When CdZnCl4 in P2/m is calculated with PBE+D3(BJ) (remark: doubtful), the orientationally averaged effective hole mass (harmonic average) is 1.302 m₀.